Task: estimate the r2SCAN+rVV10 result for AgTlSnCl5F in P1.
Answer: longest Tl–neighbour distance in the first coordination sphere 2.615 Å

Q: What does r²SCAN give for LiTlCl2 in Cmcm (+1.5% biaxial strain in the (010) plane)?
A: The longest Tl–neighbour distance in the first coordination sphere is 3.271 Å and the εzz (z normal to the (010) plane) is -1.606 %.